DFT results

With ωB97M-V//r2SCAN+rVV10, we obtain for the etch step (*Ge)(*Si)(*SiH)SiF + HF(g) + H2O(g) → (*Ge)(*SiH)SiF2 + *SiH + H2O(g) (HF breaking the Si-Si back bond, with H2O as the proton's relay; Ge in place of one of the site's Si neighbours) on H-terminated Si(100)-(2×1), one H per dimer atom (1.18 nm² cell) (remark: r2SCAN+rVV10 missed its lab check on barriers; a higher saddle may lie on the way; the saddle covers only a later part of the step) a reaction barrier with respect to the adsorbed reactant of 1.40 eV and an energy of the TS referenced to the separated reactants of 0.56 eV.

With transition-state theory on r2SCAN+rVV10, we obtain for bis(ethylbenzene)molybdenum adsorbed on a full inhibitor layer of acetic acid (bound by AcOH → C2H3O2* + ½ H2; 5.6 per nm²), less one molecule per cell, on bare TiN(100) surface (1.78 nm² cell) (remark: not checked against measurements; with estimated vibrations) an Arrhenius activation energy of molecular desorption at 250 °C of 0.96 eV, a log10 of the pre-exponential factor for molecular desorption in s⁻¹ at 250 °C of 18.4, a log10 of the molecular desorption rate constant in s⁻¹ at 150 °C of 7.0, a log10 of the molecular desorption rate constant in s⁻¹ at 250 °C of 9.2 and a log10 of the molecular desorption rate constant in s⁻¹ at 350 °C of 10.7.

Calculations on the reaction Si-CH3 + NH3 → Si-NH2 + CH4 of one molecule with one Si-CH3 bond in porous organosilicate glass (SiCOH) with two methyl groups to three Si (modelled as Si27C18O45H54) (at one 1.84 Å bond picked for a low transition state, with the attacked Si bonded to 3 O and 1 C, and the leaving C to 3 H and 1 Si at angles of 109°, 112° and 112° to the bond) with r2SCAN on r2SCAN+rVV10 geometries (remark: not checked against measurements; the glass is a bond-switching model) yield an energy of the pre-reaction complex relative to the gas-phase molecule and the bare glass of -0.17 eV.

With DD-r2SCAN, we obtain for a pair made of a F substitutional on N and H at an interstitial site in GaN (gallium(III) nitride) (in its lowest form at each charge) (remark: not checked against measurements) a lowest principal elastic dipole moment at charge +1 and EF = Ev (positive sign: defect expands the lattice) of 7.3 eV, an intermediate principal double-force moment of the defect (elastic dipole, positive = expansive), charge +1, Fermi level at the top of the valence band of 9.8 eV and a maximum principal elastic dipole, charge +1, EF − E_VBM = 0 (positive for expansion) of 17.3 eV.

Calculations on orthorhombic RuSiTi (Ima2) (r2SCAN structure, axes c < a < b) with LAK yield a ballistic-limit conductance per cross-sectional area, current crossing the (111) plane of 0.230 ×10¹⁵ S/m².

Calculations on an O atom (bonded to 2 Ga and 1 Zn at 1.87 to 1.97 Å) in amorphous InGaZnO4 of low density (5.24 g/cm³) (defect-free, quenched sample 1) with r²SCAN (remark: such values missed their lab check; a learned potential made the glass) yield a NQCC C_Q for ¹⁷O of 3.89 MHz and an EFG tensor asymmetry of 0.28.

Calculations on BuOH adsorbed on Si0.5Ge0.5(100)-(2×1), with one H on each dimer atom (coverage 0.82 per nm², intact) with HSE06-D3//r2SCAN+rVV10 (remark: not checked against measurements; one random arrangement of the alloy) yield a binding energy to the surface (negative if bound) of -0.47 eV.

Calculations on the initial uptake of Hf(NO3)4 after the inhibitor (dimethylamino)trimethylsilane (100 Pa; a full layer wherever it stays) on bare Cu(111) versus amorphous SiO2 with 4.1 OH per nm² (precursor at 10 Pa) with transition-state theory on optB88-vdW//r2SCAN+rVV10 (no better than guessing on published processes) (remark: r2SCAN+rVV10 missed its lab check on sticking probabilities; first steps on ideal surfaces, not a film's selectivity; one patch of a glass that a learned potential made; the slab has a lower form; this approach missed its lab check on selectivity; uptake on Cu(111) may be too high; uptake on SiO2 may be too high) yield a log10 of the uptake rate ratio of Cu(111) to SiO2 at 150 °C of 19.8 and a log10 of the uptake rate ratio of Cu(111) to SiO2 at 250 °C of 17.2.

With PBE0-D3(BJ)//ωB97X-D3(BJ), we obtain for the gas-phase dissociative electron attachment e⁻ + ScI2(OH) → ScI2 + OH⁻ (remark: not checked against measurements) a thermochemical reaction threshold ΔE(0 K) of 3.75 eV.

With GGA-PBEsol, we obtain for D022 Al3Nb (I4/mmm) (D022 structure) (remark: not checked against measurements) an AFS (sum of spin-up and spin-down) of 4.34 Å⁻², an average Fermi velocity of 4.18 ×10⁵ m/s and a Fermi-level DOS per atom of 0.153 states/(eV atom).

Calculations on a top In atom (originally bonded to 3 O and 3 F) carrying 3 hfac (the surface has 3 F fewer) on F-terminated bixbyite In2O3(111) (3.4 F nm⁻²) (1.78 nm² cell) with r2SCAN+rVV10 (remark: a state may be metastable) yield an In Bader charge of 2.21 e, a total Bader charge of the ligands of -2.36 e, an In atom outward displacement of 1.93 Å, a minimum In-surface bond length of 2.08 Å and a Nb(In–surface), remaining of 3.

With rev-vdW-DF2, we obtain for Pt_4 cluster on monolayer WS2 (lowest form found, unreacted with the surface) (remark: the same calculation in r2SCAN+rVV10 missed its lab check; the program warned about an electronic state) an Eb/n relative to isolated gas-phase atoms (positive = bound) of 3.86 eV.

With LAK on r2SCAN geometries, we obtain for an O atom (bonded to 3 Ga; 3.27 Å from the defect) at interstitial H (charge -1; as a hydroxyl; nearest metals Ga at 2.3 Å, Ga at 2.5 Å, Ga at 2.6 Å, Ga at 2.9 Å and Ga at 3.2 Å) in amorphous Ga2O3 (remark: such values missed their lab check; a learned potential made the glass; metals trap two of the electrons, and in HSE06 such forms are almost never as stable as charge +1; includes a lasting rearrangement of the glass) a NQCC C_Q for ¹⁷O of 5.43 MHz.

Calculations on the aqueous [VO2Cl2]⁻ ion (tetrahedral, singlet) with B3LYP-D4/C-PCM with 12 explicit outer waters yield a d_avg(V–Cl) of 2.220 Å, a V–oxo bond length (avg.) of 1.613 Å, a hydrogen-bond number NHB (donor: solute, acceptor: outer waters) of 0.00 and a hydrogen-bond number NHB (donor: outer waters, acceptor: solute) of 5.

With harmonic transition-state theory on rev-vdW-DF2, we obtain for the reaction COOH* → COH* + O* on Ru(0001) (remark: this method missed its lab check on barriers) a log10 of the forward rate constant in s⁻¹ at 200 °C of 1.2, a log10 of the forward rate constant in s⁻¹ at 300 °C of 3.2, a log10 of the forward rate constant in s⁻¹ at 400 °C of 4.7 and a common logarithm of the rate constant of the back reaction in s⁻¹ per site, at 300 °C and unit coverages of -4.4.

With ωB97X-D3(BJ), we obtain for gaseous AlMeCl2⁻ (doublet, anion of: dichloro(methyl)aluminium) a r(Al-C) of 1.991 Å, a distance between the central Al atom and a coordinating Cl atom of 2.218 Å, a C–Al–Cl interatomic angle of 108 deg and a Cl–Al–Cl angle of 107 deg.